Calculated properties

| Compound | Space group | Case | Theory | Electronic density of states near the Fermi level (within about 0.4 eV) [states/eV per atom] |
|---|---|---|---|---|
| ordered Zr0.4Ti0.6N | Immm, no. 71 | neutral interstitial B, supercell of 50 atoms | GGA-PBEsol | 0.382 |